vacancy-compensated Y-doped ZrO2 (monoclinic, P21/c) with 6.25% Y on cation sites and 1.56% vacancies on O sites, on a (001) polar-phase template at -2% epitaxial strain, in its own energetically favored orientation, one Zr30Y2O63 quasirandom configuration by r2SCAN+rVV10 (remark: not checked against measurements) => mean static permittivity (at fixed strain) 18.4, static permittivity normal to the film (at fixed strain, with its long axis along the film's normal and its twofold axis in the film's plane) 16.0, mean optical permittivity 4.82, lowest principal static permittivity (at fixed strain) 15.8, middle principal static permittivity (at fixed strain) 19.2, highest principal static permittivity (at fixed strain) 20.2
gas-phase reaction [Mg(Me-amd)2]2 → 2 Mg(Me-amd)2, Me-amd: N,N'-dimethylacetamidinato by ωB97M-V//PBE0-D3(BJ) (remark: not checked against measurements) => dissociation enthalpy at 298 K 134.2 kJ/mol, Gibbs energy of reaction at 298 K and 1 bar 71 kJ/mol, Gibbs energy of reaction at 500 K and 1 bar 26 kJ/mol, Gibbs energy of reaction at 700 K and 1 bar -19 kJ/mol
a-SiO2 slab with 4.1 surface OH per nm², reaction O-H* + Mo(NtBu)2(NMe2)2 → O-Mo(NtBu)2(NMe2)* + HNMe2 (Mo(NtBu)2(NMe2)2 = bis(tert-butylimido)bis(dimethylamido)molybdenum) at a full inhibitor layer of (dimethylamino)trimethylsilane (bound by SiMe3(NMe2) + H* → SiC3H9* + C2H7N; 2.8 per nm²), slab cell with a surface area of 1.45 nm² by r2SCAN+rVV10 (remark: one patch of a glass that a learned potential made; the slab has a lower form) => reacting H-N distance at the transition state 1.02 Å, reacting Mo-O distance at the transition state 2.70 Å, reacting O-H distance at the transition state 2.03 Å, reacting Mo-N distance at the transition state 2.29 Å
tungsten (#229), under (112)[11-1] shear, all other stress components relaxed by r2SCAN => volume change (at 21% shear strain) 2.0 %, volume change (at 24.5% shear strain) 2.6 %, volume change (at 28% shear strain) 3.2 %
Pca2₁ Hf0.5Zr0.5O2:N (6.25% anion-site substitution, 3.12% of O sites vacant for charge compensation), no applied stress, random alloy modelled by one Hf16Zr16O58N4 SQS, single-domain, axis convention: 1 the longest axis, 3 parallel to P on the fluorite-referenced branch by HSE06 (remark: not checked against measurements; functionals disagree widely) => piezoelectric constant d33 0.6 pm/V, piezoelectric constant d33,f of a clamped film (along c) -0.25 pm/V
single gas-phase pair of neutral Ag and Ir atoms, zero of energy at infinitely separated atoms, lowest electronic state obtained by scalar-relativistic r2SCAN (remark: not checked against measurements) => interaction energy (0.4 Å apart) 8059.7 eV, interaction energy (0.45 Å apart) 5581.4 eV, interaction energy (0.5 Å apart) 3976.2 eV, interaction energy (0.6 Å apart) 2170.9 eV, interaction energy (0.7 Å apart) 1244.3 eV, interaction energy (0.8 Å apart) 725.1 eV
amorphous InGaZnO4, Ga atom (neighbours O at 1.84, 1.84, 1.86 and 1.88 Å; nearest metal Ga at 2.98 Å; 2.39 Å from the defect) at interstitial H (charge +1; as a hydroxyl; nearest metals Ga at 2.4 Å, Zn at 2.5 Å, Zn at 2.7 Å, Zn at 2.8 Å and Ga at 2.9 Å) by HSE06 on r2SCAN geometries (remark: such values missed their lab check; a learned potential made the glass; includes a lasting rearrangement of the glass) => quadrupole coupling C_Q of ⁷¹Ga 14.2 MHz, field-gradient asymmetry η 0.62
Si(OH)3–OSi(OH)3 + H3O⁺(aq) (Si–O acid hydrolysis, SiO2 cluster model), with 2 extra explicit water molecules and 1 M etchant, via an associative route by PBE0-D3(BJ)/SMD//B3LYP-D4 (remark: this method missed its lab check; probably too high, as the hydronium must stay beside the bond) => Gibbs energy barrier at 25 °C (largest rise from the reactants or any minimum reached first) 85.4 kJ/mol, log10 of the Eyring rate per bond in s⁻¹ (25 °C, 1 mol/L of etchant) -2.2
a-In–Ga–Zn–O with cation ratio In:Ga:Zn = 3:1:2, Zn atom (bonded to 4 O; 3.78 Å from the defect) at interstitial H (charge +1; as a hydroxyl; nearest metals Zn at 2.5 Å, In at 2.7 Å, Ga at 2.8 Å, Ga at 3.0 Å and In at 3.1 Å) by HSE06 on r2SCAN geometries (remark: such values missed their lab check; a learned potential made the glass; the structure isn't a minimum in HSE06; the sign means little, as η is near 1) => quadrupole coupling C_Q of ⁶⁷Zn -19.1 MHz
hydrogen-passivated Si0.5Ge0.5(100)-2×1 surface (one H on each dimer atom), F atom (bonded to Si of the surface; F-surface Si 1.62 Å; one of 2 alike) of reacted ClF3 (split into Cl (on Si) and 3 × F (on Si)), coverage = 0.82/nm2 by r2SCAN ΔSCF on r2SCAN+rVV10 geometries (remark: not checked against measurements; one random arrangement of the alloy; other products may be lower) => core-level F 1s binding-energy shift (relative to F bonded to Cl in gaseous ClF3, the mean over its unlike such atoms) -2.97 eV, initial-state part of the F 1s shift (relative to F bonded to Cl in gaseous ClF3, the mean over its unlike such atoms) -1.45 eV, final-state (screening) part of the F 1s shift (relative to F bonded to Cl in gaseous ClF3, the mean over its unlike such atoms) -1.52 eV
a-In–Ga–Zn–O with cation ratio In:Ga:Zn = 2:1:2, In atom (bonded to 5 O; to 6 O without the defect; 3.20 Å from the defect) at an O vacancy holding one H (charge -1; as H on metal; the missing O was bonded to 2 Ga and 1 Zn; nearest metals Zn at 1.7 Å, Ga at 1.8 Å, Ga at 2.6 Å, Zn at 2.9 Å and In at 3.2 Å) by r2SCAN (remark: not checked against measurements; a learned potential made the glass; it may ionize in a larger cell; metals trap two of the electrons, and in HSE06 such forms are almost never as stable as charge +1; includes a lasting rearrangement of the glass; without the cell's charged background, about 0.2 eV higher per unit of positive charge; with the core hole its sign may differ) => initial-state In 1s binding-energy shift (relative to its element's mean in the defect-free film) -0.04 eV, initial-state In 1s binding-energy shift (relative to the same atom without the defect) -0.10 eV
fluorinated bixbyite In2O3(111), with 3.4 F per nm², reaction In(Me2amd)2* + F* → In vacancy + InF(Me2amd)2(g) (Me2amd = N,N'-dimethylacetamidinate) at a top In atom (originally bonded to 3 O and 3 F), 1.78 nm² cell by HSE06-D3(BJ)//r2SCAN+rVV10 (remark: not checked against measurements; a state may be metastable) => desorption energy of the etch product 4.99 eV